Relaxed structures from a DFT study of Te on P's site at the P core of the 30° Shockley partial in InP (F-43m)

They can include metastable forms and reference structures, such as a clean host or a free molecule. Learned potentials proposed many of the starting structures, and made any amorphous part.

The defect in the dipole's cell (In288P287Te, charge -1), relaxed in r2SCAN:
576
Lattice="22.3452 -20.4671 0.9988 21.172 20.4671 -0.9253 0 0 16.707" pbc="T T T"
P 13.023 9.821 -0.4
In 27.556 7.23 -0.256
P 27.525 9.786 -0.255
In 15.454 10.648 -0.27
In 29.918 10.672 -0.346
P 17.903 6.386 -0.224
P 25.151 6.378 -0.194
In 20.32 7.228 -0.189
P 20.292 9.784 -0.203
In 22.706 10.632 -0.2
P 15.472 13.205 -0.244
P 22.708 13.187 -0.158
In 17.897 14.048 -0.165
In 25.119 14.039 -0.198
In 25.223 3.823 -0.135
P 17.962 16.603 -0.069
P 25.145 16.592 -0.109
In 22.94 0.416 0.024
In 20.387 17.467 -0.044
P 13.36 -0.437 0.083
In 13.476 -2.988 0.25
In 27.995 -2.979 0.235
P 30.529 -7.231 0.395
In 11.149 -6.414 0.439
P 11.111 -3.883 0.419
P 32.973 -3.742 0.37
In 32.949 -6.321 0.487
P 8.743 -7.256 0.617
In 6.377 -3.016 0.761
In 35.413 -2.928 0.855
P 6.501 -0.457 0.965
In 4.148 0.425 0.974
P 42.937 -0.442 1.128
In 40.55 0.424 1.184
P 35.613 -0.397 1.288
P 4.384 2.989 1.278
In 35.923 3.886 1.521
P 6.925 6.432 1.459
In 6.766 3.897 1.569
P 35.971 6.436 1.557
In 9.383 7.214 1.646
P 33.519 3.127 1.689
In 31.149 7.3 1.7
P 31.131 9.845 1.726
In 11.801 10.681 1.673
P 9.8 -0.56 1.76
P 11.95 2.92 1.817
P 14.261 6.39 1.774
P 28.767 6.391 1.827
P 16.664 9.793 1.829
In 26.317 10.631 1.84
In 14.348 3.826 1.881
In 28.828 3.832 1.887
P 21.53 6.376 1.906
In 16.683 7.234 1.856
In 23.941 7.224 1.894
P 23.909 9.78 1.886
In 19.085 10.638 1.885
P 19.099 13.196 1.925
P 26.309 13.183 1.88
In 21.517 14.049 1.94
P 31.26 -0.455 1.975
P 19.187 2.975 1.956
P 26.431 2.971 1.957
In 21.599 3.819 1.969
P 21.574 16.607 2.037
In 23.991 17.473 2.006
P 16.902 -0.423 2.139
P 24.177 -0.442 2.106
In 19.309 0.421 2.112
In 26.576 0.417 2.069
In 12.077 0.347 2.163
P 19.521 -17.483 2.304
In 21.927 -16.619 2.263
P 22.004 -14.061 2.343
P 19.583 -7.237 2.348
In 21.993 -6.391 2.336
P 21.928 -3.837 2.255
In 17.065 -2.976 2.274
In 24.34 -2.993 2.267
In 33.502 0.661 2.333
In 17.199 -13.19 2.397
In 24.417 -13.206 2.362
P 17.203 -10.637 2.418
P 24.445 -10.649 2.377
In 19.609 -9.791 2.374
In 26.866 -9.808 2.424
P 26.857 -7.249 2.386
In 14.734 -6.376 2.422
P 14.667 -3.822 2.362
P 29.232 -3.84 2.355
In 31.65 -2.951 2.394
In 12.363 -9.771 2.54
In 29.279 -6.396 2.463
In 9.918 -2.948 2.516
P 31.732 -10.678 2.571
P 12.329 -7.216 2.552
P 34.164 -7.212 2.605
In 7.541 -6.429 2.725
In 36.6 -6.395 2.834
P 7.559 -3.894 2.813
P 36.656 -3.837 2.926
In 39.104 -3.009 3.027
P 3.003 -0.43 3.094
In 7.893 0.385 3.052
In 0.607 0.427 3.165
P 39.36 -0.461 3.253
In 36.971 0.371 3.359
P 8.119 2.937 3.509
P 37.095 2.954 3.572
In 34.77 7.285 3.652
In 10.581 3.747 3.791
In 32.378 3.992 3.803
P 10.593 6.328 3.756
P 32.345 6.519 3.791
In 13.015 7.22 3.843
P 13.011 9.794 3.78
In 29.929 10.661 3.833
In 27.559 7.239 3.917
P 27.527 9.793 3.92
In 15.438 10.641 3.907
P 15.459 13.204 3.934
P 15.555 2.967 3.996
P 30.036 2.969 3.961
In 17.971 3.819 4.037
In 25.22 3.823 4.037
P 17.897 6.377 3.957
P 25.155 6.379 3.979
In 20.315 7.224 3.99
P 20.292 9.782 3.974
In 22.707 10.634 3.978
P 22.716 13.192 4.02
In 17.886 14.044 4.015
In 25.128 14.05 3.983
In 30.122 0.39 4.102
P 22.819 2.969 4.063
P 17.947 16.601 4.12
P 25.176 16.609 4.077
In 20.371 17.466 4.135
P 27.734 -0.453 4.193
P 20.568 -0.437 4.183
In 15.656 0.412 4.221
In 22.964 0.417 4.178
In 20.706 -2.988 4.331
P 23.114 -17.477 4.353
In 18.312 -16.63 4.401
In 25.528 -16.617 4.375
P 25.63 -14.055 4.45
In 20.795 -13.209 4.436
P 23.21 -7.244 4.431
In 18.368 -6.389 4.432
P 18.305 -3.836 4.35
P 25.566 -3.849 4.373
In 27.983 -2.994 4.418
P 13.233 -0.432 4.35
P 18.389 -14.067 4.472
In 28.048 -13.183 4.544
P 20.815 -10.65 4.459
P 28.089 -10.627 4.535
In 15.995 -9.789 4.511
In 23.227 -9.8 4.462
P 15.966 -7.239 4.488
In 25.628 -6.403 4.463
P 32.986 -3.728 4.544
In 13.458 -2.981 4.458
P 13.593 -10.638 4.592
In 30.523 -9.791 4.642
P 30.533 -7.219 4.573
In 11.116 -6.35 4.651
In 32.953 -6.309 4.664
P 11.049 -3.778 4.67
P 8.737 -7.26 4.803
In 6.422 -3.01 4.931
In 35.452 -2.97 5.025
P 6.656 -0.448 5.133
In 33.585 0.655 5.13
In 4.249 0.429 5.182
P 42.892 -0.441 5.299
In 40.499 0.426 5.378
P 4.429 2.99 5.444
P 35.827 -0.473 5.489
In 6.868 3.833 5.558
P 6.926 6.396 5.625
In 35.947 3.894 5.671
P 35.977 6.441 5.722
In 9.363 7.212 5.813
In 11.797 10.676 5.847
P 11.839 2.882 5.949
P 33.56 3.105 5.86
In 31.142 7.297 5.901
P 31.132 9.837 5.911
In 14.272 3.787 6.043
In 28.817 3.832 6.028
P 14.234 6.357 5.954
P 28.76 6.39 5.999
In 16.661 7.214 6.031
P 16.652 9.776 6.002
In 26.317 10.624 6.019
P 19.205 2.974 6.134
P 26.422 2.969 6.128
In 21.613 3.822 6.147
P 21.534 6.377 6.081
In 23.945 7.223 6.068
P 23.908 9.778 6.063
In 19.074 10.626 6.059
P 19.095 13.184 6.098
P 26.303 13.176 6.064
In 21.512 14.043 6.114
P 31.464 -0.382 6.18
P 21.568 16.601 6.206
In 23.982 17.474 6.178
P 16.982 -0.44 6.261
P 24.151 -0.447 6.286
In 19.37 0.421 6.258
In 26.539 0.415 6.264
In 21.912 -16.617 6.447
P 21.926 -3.839 6.43
In 17.101 -2.992 6.436
In 24.336 -2.996 6.444
P 19.504 -17.481 6.483
P 21.998 -14.058 6.521
In 24.413 -13.201 6.536
In 19.609 -9.791 6.548
P 19.582 -7.237 6.522
In 21.991 -6.393 6.512
P 14.714 -3.864 6.505
P 29.257 -3.814 6.531
In 12.097 0.376 6.54
In 17.204 -13.188 6.568
P 17.203 -10.636 6.592
P 24.445 -10.642 6.556
In 26.864 -9.791 6.616
P 26.864 -7.232 6.568
In 14.758 -6.414 6.584
In 29.289 -6.376 6.641
In 31.679 -2.905 6.571
P 31.729 -10.68 6.749
In 12.379 -9.829 6.688
P 12.365 -7.287 6.67
P 34.16 -7.217 6.78
In 7.535 -6.447 6.912
In 9.933 -3.108 6.899
In 36.595 -6.402 7.021
P 7.528 -3.905 7.019
P 36.641 -3.845 7.131
In 39.079 -2.994 7.21
P 2.984 -0.43 7.236
In 0.596 0.433 7.306
In 7.665 0.417 7.338
P 39.295 -0.442 7.458
In 36.907 0.456 7.605
P 8.097 2.947 7.632
P 9.938 -0.644 7.767
P 37.087 3.011 7.761
In 34.766 7.26 7.828
P 10.577 6.314 7.923
In 10.571 3.728 7.979
In 32.362 3.9 7.953
P 32.353 6.451 7.96
In 12.998 7.212 8.02
P 13.006 9.787 7.954
In 29.917 10.643 8.013
P 15.561 2.97 8.146
P 29.996 2.998 8.128
P 17.901 6.386 8.129
In 27.556 7.221 8.098
P 27.52 9.774 8.098
In 15.435 10.628 8.083
P 15.462 13.189 8.109
In 30.172 0.452 8.209
P 22.827 2.967 8.242
In 17.973 3.832 8.2
In 25.229 3.821 8.217
P 25.15 6.374 8.158
In 20.319 7.227 8.164
P 20.288 9.782 8.15
In 22.703 10.63 8.155
P 22.703 13.185 8.198
In 17.887 14.039 8.187
In 25.113 14.038 8.165
P 27.779 -0.436 8.341
P 17.949 16.596 8.282
P 25.136 16.591 8.255
In 20.371 17.464 8.305
P 20.564 -0.436 8.371
In 15.862 0.43 8.364
In 22.959 0.414 8.366
P 23.125 -17.475 8.52
In 25.549 -16.618 8.53
P 18.313 -3.842 8.531
P 25.573 -3.835 8.55
In 20.712 -2.988 8.51
P 13.528 -0.492 8.461
In 18.315 -16.615 8.584
P 25.627 -14.057 8.62
In 20.793 -13.2 8.613
P 20.813 -10.642 8.637
In 23.225 -9.794 8.639
P 23.211 -7.237 8.609
In 18.37 -6.395 8.611
In 25.628 -6.39 8.641
In 13.551 -3.049 8.618
In 27.993 -2.979 8.588
P 18.386 -14.055 8.651
In 28.056 -13.22 8.709
P 28.089 -10.653 8.71
In 15.991 -9.804 8.69
P 15.969 -7.253 8.67
P 32.972 -3.74 8.724
P 13.589 -10.66 8.77
In 30.515 -9.797 8.817
P 30.527 -7.225 8.751
In 11.186 -6.575 8.81
In 32.948 -6.319 8.841
P 11.232 -4.065 8.823
P 8.745 -7.287 8.977
In 6.361 -3.003 9.124
In 35.413 -2.926 9.207
P 6.423 -0.451 9.36
In 4.083 0.447 9.387
P 42.914 -0.444 9.456
In 40.533 0.427 9.523
P 35.614 -0.395 9.638
P 4.402 2.994 9.625
In 6.866 3.796 9.699
P 6.923 6.367 9.806
In 35.921 3.886 9.876
P 35.967 6.435 9.913
P 9.996 -0.662 10.02
P 33.517 3.125 10.044
In 9.357 7.201 9.981
In 11.794 10.672 10.022
P 11.899 2.904 10.102
P 14.25 6.376 10.122
In 31.147 7.282 10.056
P 31.135 9.823 10.083
In 14.309 3.814 10.206
In 28.828 3.824 10.242
P 28.764 6.382 10.181
In 16.674 7.225 10.208
In 23.946 7.227 10.246
P 16.655 9.784 10.181
P 23.911 9.781 10.238
In 19.076 10.63 10.238
In 26.321 10.63 10.193
P 26.317 13.183 10.235
P 31.258 -0.454 10.331
P 19.207 2.977 10.3
P 26.43 2.968 10.312
In 21.613 3.826 10.318
P 21.536 6.38 10.257
P 19.087 13.188 10.278
In 21.503 14.04 10.294
In 26.575 0.415 10.425
P 21.546 16.597 10.388
In 23.957 17.462 10.359
P 17.008 -0.437 10.483
P 24.176 -0.441 10.463
In 12.272 0.377 10.486
In 19.387 0.427 10.462
In 21.911 -16.613 10.61
P 21.929 -3.836 10.612
In 17.123 -2.991 10.623
In 24.34 -2.991 10.623
P 19.507 -17.481 10.656
P 21.996 -14.056 10.694
In 24.411 -13.203 10.705
P 24.439 -10.645 10.731
In 19.605 -9.791 10.729
P 19.582 -7.236 10.705
P 26.852 -7.243 10.743
In 21.991 -6.39 10.691
P 14.745 -3.872 10.711
P 29.229 -3.838 10.711
In 31.648 -2.95 10.748
In 33.502 0.66 10.688
In 17.196 -13.191 10.752
P 17.199 -10.638 10.776
In 26.859 -9.8 10.782
In 14.77 -6.422 10.771
In 29.275 -6.394 10.819
In 9.998 -3.13 10.841
P 31.726 -10.688 10.923
In 12.392 -9.868 10.89
P 12.394 -7.337 10.896
P 34.16 -7.219 10.957
In 7.551 -6.431 11.081
In 36.595 -6.4 11.185
P 7.576 -3.887 11.156
P 36.651 -3.841 11.278
In 39.097 -3.01 11.379
P 2.895 -0.445 11.443
In 7.882 0.313 11.381
In 0.529 0.435 11.511
P 39.355 -0.461 11.602
In 36.968 0.373 11.712
P 8.168 2.881 11.75
P 37.09 2.957 11.93
In 34.774 7.271 12.021
In 10.619 3.724 12.144
P 10.596 6.31 12.084
P 13.009 9.789 12.129
In 32.378 3.988 12.161
P 32.345 6.514 12.15
In 13.014 7.216 12.193
In 29.926 10.655 12.184
P 15.575 2.971 12.309
P 30.035 2.967 12.318
P 17.905 6.383 12.305
P 25.155 6.378 12.334
In 20.321 7.227 12.341
In 27.559 7.236 12.271
P 20.292 9.782 12.326
P 27.526 9.788 12.273
In 15.435 10.639 12.26
In 22.706 10.631 12.331
P 15.454 13.202 12.286
In 25.12 14.039 12.335
P 22.82 2.971 12.418
In 17.985 3.827 12.373
In 25.221 3.823 12.392
P 22.709 13.186 12.371
In 17.881 14.042 12.369
P 25.157 16.591 12.416
In 15.763 0.419 12.535
In 22.973 0.419 12.543
In 30.12 0.388 12.459
P 17.936 16.599 12.474
In 20.358 17.464 12.49
P 13.388 -0.454 12.62
P 27.731 -0.452 12.551
P 20.581 -0.433 12.563
P 23.095 -17.474 12.695
In 25.509 -16.61 12.691
P 18.318 -3.836 12.725
P 25.562 -3.845 12.732
In 20.717 -2.986 12.695
In 18.307 -16.627 12.758
P 18.383 -14.064 12.83
P 25.621 -14.052 12.796
In 20.789 -13.206 12.79
P 20.809 -10.647 12.817
In 23.222 -9.797 12.816
P 23.205 -7.24 12.789
In 18.373 -6.389 12.796
In 25.624 -6.4 12.821
In 13.511 -3.011 12.773
In 27.981 -2.994 12.774
In 28.048 -13.204 12.868
P 28.089 -10.644 12.881
In 15.997 -9.795 12.876
P 15.974 -7.245 12.864
P 30.531 -7.225 12.926
P 11.157 -3.94 12.939
P 32.985 -3.73 12.897
P 13.6 -10.655 12.978
In 30.52 -9.798 12.991
In 11.168 -6.47 12.963
In 32.951 -6.312 13.015
P 8.749 -7.269 13.151
In 6.39 -3.003 13.266
In 35.451 -2.971 13.379
P 6.525 -0.46 13.432
In 4.164 0.403 13.5
In 33.588 0.653 13.486
P 42.863 -0.442 13.664
In 40.478 0.426 13.737
In 6.767 3.823 13.659
P 35.831 -0.474 13.845
P 4.366 2.97 13.772
In 35.947 3.896 14.035
P 6.929 6.366 13.954
P 9.836 -0.63 14.143
P 35.977 6.443 14.097
In 9.376 7.192 14.137
P 33.561 3.104 14.218
In 11.796 10.674 14.195
P 11.935 2.898 14.267
P 14.257 6.377 14.3
In 31.142 7.303 14.256
P 31.132 9.843 14.267
In 14.338 3.809 14.371
In 28.816 3.834 14.384
P 21.536 6.379 14.435
P 28.76 6.392 14.355
In 16.679 7.229 14.381
In 23.947 7.226 14.423
P 16.66 9.789 14.354
P 23.913 9.781 14.416
In 19.082 10.632 14.412
In 26.322 10.633 14.371
P 26.316 13.185 14.41
P 31.465 -0.383 14.534
P 19.201 2.978 14.483
P 26.42 2.971 14.485
In 21.609 3.824 14.5
P 19.097 13.189 14.45
In 21.513 14.044 14.466
In 23.982 17.467 14.522
P 16.965 -0.428 14.644
In 19.357 0.426 14.631
In 26.537 0.417 14.625
P 21.567 16.601 14.557
P 24.149 -0.444 14.655
In 12.078 0.333 14.695
P 19.501 -17.481 14.837
In 21.91 -16.615 14.797
P 21.923 -3.837 14.799
In 17.091 -2.981 14.799
In 24.334 -2.994 14.805
P 21.995 -14.056 14.873
In 17.204 -13.185 14.931
In 24.408 -13.199 14.88
P 24.444 -10.641 14.907
In 19.607 -9.788 14.91
P 19.579 -7.234 14.89
P 26.865 -7.238 14.919
In 14.751 -6.393 14.947
In 21.989 -6.391 14.873
P 14.703 -3.841 14.878
P 29.257 -3.817 14.884
In 31.679 -2.907 14.924
P 17.201 -10.632 14.961
In 26.867 -9.799 14.961
In 29.289 -6.379 14.993
In 9.965 -3 15.022
P 31.728 -10.696 15.098
In 12.378 -9.814 15.066
P 12.362 -7.272 15.061
P 34.158 -7.218 15.132
In 7.546 -6.41 15.254
P 7.561 -3.87 15.339
In 36.594 -6.402 15.375
P 36.641 -3.845 15.486
In 39.08 -2.995 15.569
P 2.953 -0.435 15.584
In 7.935 0.019 15.629
In 0.577 0.434 15.665
P 39.299 -0.443 15.828
In 36.91 0.452 15.966
Te 8.178 2.91 16.004
P 37.093 3.007 16.118
In 34.762 7.284 16.196
In 32.363 3.907 16.308
P 10.62 6.38 16.276
P 32.354 6.459 16.316
In 10.905 3.842 16.365
In 13.046 7.259 16.37
P 15.56 2.98 16.505
P 29.998 3.002 16.483
In 30.175 0.455 16.563
P 22.819 2.969 16.599
In 17.972 3.829 16.555
P 20.539 -0.432 16.746
P 27.783 -0.435 16.696
In 15.734 0.425 16.71
P 23.127 -17.474 16.871
In 18.321 -16.618 16.942
In 25.548 -16.604 16.882
P 18.29 -3.828 16.902
P 25.576 -3.838 16.904
In 20.695 -2.984 16.873
P 18.392 -14.058 17.008
P 25.622 -14.051 16.97
In 20.797 -13.203 16.97
In 28.051 -13.232 17.039
P 20.818 -10.645 16.993
In 23.229 -9.796 16.993
P 15.952 -7.229 17.041
P 23.215 -7.24 16.963
In 18.357 -6.384 16.974
In 25.632 -6.394 16.993
P 28.094 -10.664 17.054
In 15.983 -9.783 17.053
P 13.579 -10.63 17.154
In 30.519 -9.804 17.165
